Computed values

compound  case  functional  remark  result
the aqueous equilibrium [Sc(C3H3O4)(H2O)5]²⁺ ⇌ [Sc(C3H2O4)(H2O)4]⁺ + H2O + H⁺  ligand, in any protonation state: malonate  ωB97M-V/SMD//B3LYP-D4 with 12 explicit outer waters plus a DLPNO-CCSD(T) correction found without them  the same calculation in ωB97M-V/SMD missed its lab check; the method's mean absolute error on like measurements is 1.9 log units  −log₁₀ Ka (T = 25 °C) -3.3
aqueous dissociation ([Bi(H3SiO4)(H2O)7]^2+ = [Bi(H3SiO4)(OH)(H2O)5]^+ + H2O + H^+)  ligand, in any protonation state: silicate  PBE0-D3(BJ)/SMD//B3LYP-D4 with 12 explicit outer waters  the same calculation in ωB97M-V/SMD missed its lab check; the method's mean absolute error on like measurements is 2.2 log units  −log₁₀ Ka (T = 25 °C) 0.0
loss of H⁺ and H2O from the neutral complex [Sn(C6H6O7)(OH)2(H2O)2] to form [Sn(C6H5O7)(OH)2(H2O)]⁻ in water  ligand, in any protonation state: citrate  PBE0-D3(BJ)/SMD//B3LYP-D4 with no outer waters and a literature proton hydration energy  the same calculation in ωB97M-V/SMD missed its lab check; the method's mean absolute error on like measurements is 4.1 log units  −log₁₀ Ka (T = 25 °C) -2.2
the aqueous equilibrium [Cr(C2H3O2)(H2O)5]²⁺ ⇌ [Cr(C2H3O2)(OH)(H2O)4]⁺ + H⁺  ligand, in any protonation state: acetate  ωB97M-V/SMD//B3LYP-D4 with no outer waters and a literature proton hydration energy  this method missed its lab check; the method's mean absolute error on like measurements is 4.1 log units  −log₁₀ Ka (T = 25 °C) -2.2; standard Gibbs free energy of reaction at 25 °C -12.4 kJ mol⁻¹
loss of H⁺ from [Bi(SO4)(H2O)6]⁺ to give [Bi(SO4)(OH)(H2O)5] in water  ligand, in any protonation state: sulfate  r2SCAN-D4/SMD//B3LYP-D4 with no outer waters and a literature proton hydration energy  the same calculation in ωB97M-V/SMD missed its lab check; the method's mean absolute error on like measurements is 4.0 log units  −log₁₀ Ka (T = 25 °C) 1.8
ionic dissociation of C4H6O5 in liquid H2O yielding C4H5O5⁻ + H⁺  ligand, in any protonation state: L-malate  ωB97M-V/C-PCM//B3LYP-D4 with no outer waters and a literature proton hydration energy  the same calculation in ωB97M-V/SMD missed its lab check  −log₁₀ Ka (T = 25 °C) 4.6
aqueous equilibrium [Cd(C3H3O4)(H2O)5]⁺ + H2O ⇌ [Cd(C3H2O4)(H2O)6] + H⁺  ligand, in any protonation state: malonate  LC-ωPBE-D3(BJ)/SMD//B3LYP-D4 with no outer waters and a literature proton hydration energy  the same calculation in ωB97M-V/SMD missed its lab check; the method's mean absolute error on like measurements is 4.1 log units  −log₁₀ Ka (T = 25 °C) 10.4
[Cr(C2H4NO2)(H2O)4]²⁺(aq) ⇌ [Cr(C2H4NO2)(OH)(H2O)3]⁺(aq) + H⁺(aq)  ligand, in any protonation state: glycinate  r2SCAN-D4/SMD//B3LYP-D4 with no outer waters and a literature proton hydration energy  the same calculation in ωB97M-V/SMD missed its lab check; the method's mean absolute error on like measurements is 4.0 log units  −log₁₀ Ka (T = 25 °C) 0.7
aqueous-phase deprotonation step [Fe(C10H13N2O8)(H2O)] → [Fe(C10H12N2O8)(H2O)]⁻ + H⁺  ligand, in any protonation state: ethylenediaminetetraacetate  PBE0-D3(BJ)/SMD//B3LYP-D4 with no outer waters and a literature proton hydration energy  the same calculation in ωB97M-V/SMD missed its lab check; the method's mean absolute error on like measurements is 4.1 log units  −log₁₀ Ka (T = 25 °C) -0.6
loss of H⁺ and H2O from the neutral complex [Ti(C2O4)2(H2O)3] to form [Ti(C2O4)2(OH)(H2O)]⁻ in water  ligand, in any protonation state: oxalate  ωB97M-V/SMD//B3LYP-D4 with 12 explicit outer waters  this method missed its lab check; the method's mean absolute error on like measurements is 1.6 log units  −log₁₀ Ka (T = 25 °C) -4.6; standard Gibbs free energy of reaction at 25 °C -26.0 kJ mol⁻¹
aqueous-phase deprotonation step [Hf(C3H2O4)2(H2O)3] → [Hf(C3H2O4)2(OH)(H2O)2]⁻ + H⁺  ligand, in any protonation state: malonate  r2SCAN-D4/SMD//B3LYP-D4 with 12 explicit outer waters  the same calculation in ωB97M-V/SMD missed its lab check; the method's mean absolute error on like measurements is 2.6 log units  −log₁₀ Ka (T = 25 °C) 3.8
aqueous-phase deprotonation step [La(C6H5O7)(H2O)6] → [La(C6H5O7)(OH)(H2O)5]⁻ + H⁺  ligand, in any protonation state: citrate  ωB97M-V/C-PCM//B3LYP-D4 with no outer waters and a literature proton hydration energy  the same calculation in ωB97M-V/SMD missed its lab check  −log₁₀ Ka (T = 25 °C) 15.0
the aqueous equilibrium [LaF2(H2O)6]⁺ ⇌ [LaF2(OH)(H2O)5] + H⁺  -  LC-ωPBE-D3(BJ)/SMD//B3LYP-D4 with no outer waters and a literature proton hydration energy  the same calculation in ωB97M-V/SMD missed its lab check; the method's mean absolute error on like measurements is 4.1 log units  −log₁₀ Ka (T = 25 °C) 18.2
aqueous-phase deprotonation step [As(C6H4O2)(OH)] → [AsO(C6H4O2)]⁻ + H⁺  ligand, in any protonation state: catecholate  ωB97M-V/SMD//B3LYP-D4 with 12 explicit outer waters  this method missed its lab check; the method's mean absolute error on like measurements is 1.6 log units  −log₁₀ Ka (T = 25 °C) 6.2; standard Gibbs free energy of reaction at 25 °C 35.2 kJ mol⁻¹